Simulation summary

| Compound | Space group | Case | Functional | Result |
|---|---|---|---|---|
| tetragonal CaBeSe2 | I-42d, #122 | - | LDA | energy of formation -1.28 eV/atom |
| rhombohedral CsClF6 | R-3, #148 | biaxially strained by +1.6% in the (0001) plane, cell otherwise fixed | r²SCAN+D3(BJ)-ATM | energy relative to the unstrained cell 1.031 meV/atom; mean in-plane stress, positive in tension 0.556 GPa |